B3LYP-D4/C-PCM with no outer waters gives [Cd(C₂H₄NO₂)(OH)(H₂O)₄] in water (octahedral, singlet, ligand bound by 1 amine N; ligand, in any protonation state: glycinate) a bond length from Cd to the ligand's amine N of 2.294 Å, a bond length from Cd to hydroxide of 2.141 Å, a shortest bond length from Cd to water of 2.455 Å and a longest bond length from Cd to water of 2.495 Å. HISS predicts that V_O near the a-SiO₂/1L-MoS₂ interface (3.2 Å into the amorphous SiO2 from interface 1, total charge 0, reaction: Si-Si + H2 → Si-H + H-Si) (remark: one path at one site in one model; may include a change elsewhere in the stack; not checked against measurements) has a forward barrier of 2.43 eV, a reverse barrier of 3.31 eV and a reaction energy (final less initial state) of -0.88 eV. optB88-vdW//rev-vdW-DF2 gives the reaction RhCl(CO)2* → Rh(CO)2* + Cl* on Si-terminated MnP-type RhSi(011) (axes b < a < c) precovered with 7.6 Cl per nm² (surface cell area 1.58 nm²) (remark: the same calculation in rev-vdW-DF2 missed its lab check on clean surfaces' barriers; the layer rearranges into a higher form than its reference, and a lower one may exist; an adsorbed state may be short-lived) an activation barrier from the adsorbed reactant of 0.07 eV. PBE0-D3(BJ)/SMD//B3LYP-D4 gives HF₂⁻-mediated Ti–O bond scission in the TiO₂ model cluster Ti(OH)₃-OTi(OH)₃ in water (2 extra explicit H2O, [etchant] = 1 M, incoming ligand coordinates to the metal first) (remark: this method missed its lab check; includes the metal's uptake of water; the metal may hold too few waters; forms with a further bridge, which can be much lower, were left out) a Gibbs energy of the reactant complex relative to the separated reactants (25 °C) of 8.1 kJ/mol, a Gibbs energy of the first transition state relative to the separated reactants (Ti-F forms and H transfer, 25 °C) of 16.2 kJ/mol, a Gibbs energy of the first intermediate relative to the separated reactants (with the bond whole and a new group other than water on the metal, 25 °C) of -27.9 kJ/mol, a Gibbs energy of the second transition state relative to the separated reactants (Ti-F forms, 25 °C) of 15.9 kJ/mol, a Gibbs energy of the second intermediate relative to the separated reactants (with the bond whole and a new group other than water on the metal, 25 °C) of -30.0 kJ/mol and a Gibbs energy of the third transition state relative to the separated reactants (Ti-O breaks, 25 °C) of 16.5 kJ/mol. ωB97M-V/SMD//B3LYP-D4 with 12 explicit outer waters plus a DLPNO-CCSD(T) correction found without them predicts that the aqueous equilibrium [Ti(C2O4)(OH)2(H2O)2] + C2H2O4 ⇌ [Ti(C2O4)2(H2O)3] + H2O (ligand, in any protonation state: oxalate) (remark: not checked against measurements, and ωB97M-V/SMD's mean absolute error on binding constants is 2.5 log units) has a log10 of the equilibrium constant at 25 °C of 4.9. RPBE on r2SCAN geometries predicts that the recoil ejection of Cl from the surface of hydroxylated m-HfO₂(-111) (terminal OH: 2.3 nm⁻², bridging OH: 2.3 nm⁻²) plus 0.8 nm⁻² HCl (chlorine at the very top of the slab, attached through 1 Cl–Hf bond, recoiling perpendicularly outward, 0 K, 1.31 nm² cell) (remark: not checked against measurements) has a frozen-atom removal energy (to take neutral Cl far away with every atom frozen) of 5.08 eV. rev-vdW-DF2 predicts that an ordered monolayer of the phosphonic acid C12H27O3P (R-PO(OH)2 → RPO3* + H2, R = dodecyl) on clean Al(111) single-crystal surface (1-molecule cell, 4.84 molecules/nm²) (remark: not checked against measurements) has a work function of the uncoated surface of 4.32 eV. rev-vdW-DF2 predicts that the reaction Ni(tmeda)Cl2* → Ni(tmeda)Cl* + Cl* on Al/Ni-terminated NiAl(110) precovered with 5.5 C2H5 per nm² (1.64 nm² cell, tmeda: tetramethylethylenediamine) (remark: this method missed its lab check on clean surfaces' barriers; the layer has a lower arrangement that the search missed; the saddle has no imaginary mode on a rigid slab; the layer rearranges into a higher form than its reference, and a lower one may exist; the search may have missed a lower arrangement of the layer) has an activation barrier from the adsorbed reactant of 0.45 eV. r2SCAN gives a Ga atom (bonded to 4 O at 1.81 to 1.88 Å) (the lower in coupling of 2 such) in Ga-Zn-O in the amorphous phase (Ga:Zn at. ratio 1:2) (quenched structure 3, no defects) (remark: such values missed their lab check; a learned potential made the glass) a quadrupole coupling C_Q of ⁷¹Ga of -11.4 MHz and a field-gradient asymmetry η of 0.68. optB88-vdW//rev-vdW-DF2 gives the surface reaction CHCHCCCHCHCC(ads) + O(ads) → CCHCCCHCHCC(ads) + OH(ads) on Rh(100) (remark: the same calculation in rev-vdW-DF2 missed its lab check) an activation barrier from the separately adsorbed reactants of 1.27 eV. HSE06 on r2SCAN geometries gives an O atom (bonded to 3 Ga at 1.87 to 1.90 Å) in amorphous Ga-Zn oxide (Ga:Zn = 5:1) (defect-free, quenched sample 4) (remark: such values missed their lab check; a learned potential made the glass) a quadrupole coupling C_Q of ¹⁷O of 6.42 MHz. RPBE//rev-vdW-DF2 predicts that the reaction BH3* + Cl* → BH2* + HCl* on Ir(111) precovered with 7.8 Cl per nm² (1.03 nm² cell) (remark: the layer rearranges into a higher form than its reference, and a lower one may exist; the search may have missed a lower arrangement of the layer; further bonds break past the saddle) has an activation barrier from the separately adsorbed reactants of 0.93 eV. RPBE//rev-vdW-DF2 predicts that the dissociation of adsorbed CH₃CH₂OH to adsorbed CH₃CHOH and H on Mo(110) with 2.3 preadsorbed acetylacetonate ligands per nm² (1.75 nm² cell, acac: acetylacetonate) (remark: not checked against measurements; the layer has a lower arrangement that the search missed) has a reaction energy (each species adsorbed separately) of 0.48 eV. HSE06 gives a H–S defect pair (Hᵢ–S_O) in low quartz (SiO₂) (total spin moment of 1 μB in the +2 charge state and 0 μB in the +1 charge state, with a metastable structure in the +1 charge state) (remark: the same atoms are lower as another defect; the pair isn't bound at some charges; such values missed their lab check) a relaxation energy (charge +2, from the geometry of charge +1) of 1.07 eV, a Huang Rhys factor (charge +2, from the geometry of charge +1) of 28, an effective phonon energy (charge +2, along the +2/+1 configuration coordinate) of 29 meV, a relaxation energy (charge +1, from the geometry of charge +2) of 1.18 eV, a Huang Rhys factor (charge +1, from the geometry of charge +2) of 31 and an effective phonon energy (charge +1, along the +2/+1 configuration coordinate) of 30 meV. HSE06 on r2SCAN geometries gives an In atom (bonded to 4 O and 1 H; to 6 O without the defect; 1.94 Å from the defect) at an O vacancy holding two H (charge +2; as one H on metal and a hydroxyl; the missing O was bonded to 2 In and 1 Ga; nearest metals In at 2.0 Å, In at 2.1 Å, Ga at 2.8 Å, Ga at 3.0 Å and Ga at 3.4 Å) in amorphous mixed oxide of indium, gallium and zinc in the atomic proportions 3:2:1 (remark: such values missed their lab check, which had only other elements; a learned potential made the glass) a quadrupole coupling C_Q of ¹¹⁵In of 367 MHz. r2SCAN+rVV10 gives HF-loaded (1.0 per nm²) GaN(0001) with 75 % F coverage relative to top-layer Ga (1.05 nm² surface cell) (remark: the polar slab has an unscreened field) a shift of the vacuum level from the unmodified surface (against the potential deep in the slab) of -0.64 eV. r2SCAN+rVV10 gives the band of the O-H stretch of OH bonded to Si (2 modes per cell) at the reacting site before the step O-H* + MoO2Cl2 → O-MoO2Cl* + HCl on Si(100)-2×1 saturated with one OH and one H per dimer (OH groups aligned on one side of the row) (cell area 1.2 nm²) (remark: not checked against measurements) an infrared intensity (per cell, field normal to the surface) of 41 km/mol. DD-RSH-CAM predicts that interstitial K (Kᵢ) in c-BAs (remark: this charge state isn't settled) has a distance from the K atom to its nearest neighbour, As (charge -1) of 2.44 Å. transition-state theory on r2SCAN on r2SCAN+rVV10 geometries predicts that one N2 molecule in HfAl₂O₅ in the amorphous state (remark: not checked against measurements; a learned potential made the glass; for the intact gas, which may also react with the glass; uncertain by an order of magnitude or more; a real film may be far more permeable; in some cells the gas is partly an ion, which semilocal DFT favours, or one of the path's saddles is unconfirmed, so the barrier may be too low, or a lower path may be missing, or the gas reacts beyond the saddle) has a log10 of the permeability in mol/(m s Pa) (dilute gas, 25 °C, median over 5 cells) of -101.1, a log10 of the permeability in mol/(m s Pa) (dilute gas, 200 °C, median over 5 cells) of -69.7 and a log10 of the permeability in mol/(m s Pa) (dilute gas, 400 °C, median over 5 cells) of -53.7. HSE06 on r2SCAN geometries gives an O atom (bonded to 3 Ga at 1.79 to 1.95 Å) in amorphous In-Ga-Zn oxide (In:Ga:Zn = 1:4:1) (defect-free, quenched sample 4) (remark: such values missed their lab check; a learned potential made the glass) a quadrupole coupling C_Q of ¹⁷O of 5.33 MHz. optB88-vdW//rev-vdW-DF2 gives the reaction Si2Cl6* → 2 SiCl3* on Si-terminated C54-TiSi2(111) precovered with 8.8 Si per nm² (surface cell area 1.36 nm²) (remark: the same calculation in rev-vdW-DF2 missed its lab check on clean surfaces' barriers; DFT didn't follow the whole path; the clean surface's value is doubtful) an energy of the transition state less that on the clean surface, both relative to the gas of 0.13 eV. TASK on r2SCAN geometries predicts that cubic SrTiO₃ (Pm-3m) containing 1.0×10²¹ cm⁻³ substitutional Ta on Ti sites (6.25% site fraction) (neutral dopants arranged periodically, fixed undoped r2SCAN cell, without spin-orbit interaction) (remark: not checked against measurements; forms that distort the whole host were lower) has a Fermi level above the conduction band edge (undoped host with as many electrons in jellium) of 0.140 eV. r2SCAN on r2SCAN+rVV10 geometries gives a free-standing (110) film of 6 cation layers cut from rutile (P42/mnm) TiO2 (2×1 cell, bare, doped with 1 Sr for Ti and 1 O vacancy per 38 Å² cell, dopants in the outermost cation layer) (remark: the same calculation in r2SCAN+rVV10 missed its lab check) a segregation energy from the film's middle (negative if favorable) of -1.499 eV per Sr. r2SCAN predicts that Al₃Sc (L12, Cu3Au structure type), Σ5 (310)[001] symmetric tilt GB, Ni on Al site (area per solute atom of 1.06 nm²) (remark: not checked against measurements) has a Rice-Wang change in the work of separation per solute atom (negative if embrittling) (solute at its most stable site on either fracture surface) of 0.41 eV, a change in the work of separation per area (solute at its most stable site on either fracture surface) of 0.06 J/m² and a free-surface segregation energy from a substitutional site in bulk Al3Sc (negative if bound) (solute at its most stable site on either fracture surface) of -0.78 eV.